{"formula": "magnesium indium selenide (MgIn2Se4)", "sg": "I-4", "xc": "HSE03", "computed smallest direct gap [eV]": 2.163}
{"formula": "Nb3CrAl2C2", "sg": "P3m1", "xc": "DFT (LDA)", "density of states within about 0.2 eV of the Fermi level [states/eV per atom]": 0.451}
{"formula": "Al3AuO6", "sg": "P-1", "xc": "MACE-MPA-0 (machine-learned potential)", "volume [Å³/atom]": 10}
{"formula": "stannous telluride (SnTe)", "case": "two-dimensional crystal", "xc": "DFT-PBEsol", "ionization potential [eV]": 4.0}
{"formula": "C14H16Cu2N8S4", "sg": "P-1", "case": "at p = 0.5 GPa", "xc": "r2SCAN+D3(BJ)", "longest distance from C to its first shell of neighbours [Å]": 1.437, "change in volume [%]": -3.285}
{"formula": "Ti3NbSi2", "sg": "Cmcm", "xc": "DFT-r2SCAN", "lattice constant a [Å]": 4.977, "lattice constant b [Å]": 8.690, "lattice constant c [Å]": 8.669, "density [g/cm³]": 5.185, "mean distance to the nearest neighbour [Å]": 2.576}
{"formula": "Li3Ge", "sg": "Fm-3m", "xc": "DFT-PBEsol", "remark": "doubtful", "volume [Å³/atom]": 15}
{"formula": "Ba2C3", "sg": "Pnnm", "xc": "revTPSS", "electron effective mass [m_e]": 0.88}